Task: estimate the r²SCAN+U result for CaMn$_{3}$Si$_{2}$O$_{8}$ (space group Pmn2$_{1}$, No. 31).
Answer: calculated electronic band gap 3.07 eV

Task: estimate the HSE06 result for Sr4AgO6 (space group P-1).
Answer: calculated electronic band gap 1.39 eV